DFT results

O_ad on free-standing puckered single-layer GeSe
functional: rev-vdW-DF2
remark: the same atoms are lower as another defect; an unsure charge correction; such values missed their lab check
transition level above valence band (0/-2): 0.83 eV
transition level below conduction band (0/-2): 0.36 eV
transition level relative to the vacuum level (0/-2): -3.88 eV

anatase titanium dioxide, hydrogen–hydrogen complex (H_i–H_i), charge +2, C2h symmetry, local vibrational mode: the highest of 4, shared by the defect's H and H
functional: DFT (r2SCAN)
share of the mode's kinetic energy (on one of the defect's two H): 0.70
share of the mode's kinetic energy (on the other of the defect's two H): 0.25
share of the mode's kinetic energy (on an O 0.98 Å from the defect's H): 0.04
angle of the motion from the c axis (for one of the defect's two H): 84 degrees

the gas-phase dissociative electron attachment e⁻ + CF3Br → CF2Br + F⁻
functional: ωB97M-V//ωB97X-D3(BJ)
remark: not checked against measurements
thermochemical threshold energy at 0 K: 1.91 eV

zincblende gallium phosphide (F-43m, #216), aluminum substituting for gallium (AlGa), charge state q = 0
functional: PBEsol (partly with r2SCAN force constants) + T-matrix and Boltzmann transport
remark: the same calculation in r2SCAN missed its lab check
lattice thermal conductivity at 300 K (1e17 defects/cm³): 96.9 W/(m K)
lattice thermal conductivity at 300 K (1e18 defects/cm³): 96.5 W/(m K)
lattice thermal conductivity at 300 K (1e19 defects/cm³): 92.8 W/(m K)
lattice thermal conductivity at 300 K (1e20 defects/cm³): 70.9 W/(m K)
lattice thermal conductivity at 300 K (1e21 defects/cm³): 32.4 W/(m K)

the gas-phase dissociative electron attachment e⁻ + AgCl → Ag + Cl⁻
functional: r2SCAN-D4//ωB97X-D3(BJ)
remark: not checked against measurements
thermochemical threshold energy at 0 K: -0.39 eV

a-HfO2 (6.7 OH/nm²), reaction O-H* + Hf(MeCp)2Me(OMe) → O-Hf(MeCp)2Me* + MeOH (Hf(MeCp)2Me(OMe) = methoxo(methyl)bis(methylcyclopentadienyl)hafnium) at a full inhibitor layer of aniline (bound by aniline + OH* → C6H6N* + H2O; 4.2 per nm²), less one molecule per cell,, 1.19 nm² supercell
functional: optB88-vdW//r2SCAN+rVV10
remark: not checked against measurements; a surface atom is drawn up, over an unknown barrier; one patch of a glass that a learned potential made
reaction energy (from the separated reactants to the adsorbed products): 0.35 eV
reaction energy (from the separated reactants to the separated products): 0.82 eV

InGaZnO4 (amorphous), O atom (bonded to 2 In, 1 Ga and 1 Zn; 2.50 Å from the defect) at an O vacancy holding two H (charge +2; as one H on metal and a hydroxyl; the missing O was bonded to 2 In, 1 Ga and 1 Zn; nearest metals Ga at 2.0 Å, In at 2.2 Å, Zn at 2.5 Å, In at 2.5 Å and Zn at 3.2 Å)
functional: DFT (r2SCAN)
remark: such values missed their lab check; a learned potential made the glass
quadrupole coupling C_Q of ¹⁷O: -2.33 MHz
field-gradient asymmetry η: 0.75

the aqueous cleavage of the Ti-N bond of Ti(OH)3-NHTi(OH)3 (a cluster model of the oxidised surface of a nitride of Ti) by two HF, 3 further explicit waters, etchant at 1 mol/L, its parts already together, a path on which the metal first binds the new group
functional: LC-ωPBE-D3(BJ)/SMD//B3LYP-D4
remark: this method missed its lab check; rough, as its top isn't a saddle; the metal has fewer neighbors than in many solids, so may react far more easily than its film; the metal may hold too few waters; ωB97M-V's barriers on metals are below measured ones; forms with a further bridge, which can be much lower, were left out
Gibbs energy barrier at 25 °C (largest rise from the reactants or any minimum reached first): 44.3 kJ/mol
log10 of the Eyring rate per bond in s⁻¹ (25 °C, 1 mol/L of preassociated etchant): 5.0